{"formula": "U₂SeS", "sg": "R3̄m, #166", "xc": "DFT-r2SCAN", "real part ε1 of the complex permittivity for 633 nm light": -3.3, "ε2 at 633 nm": 13}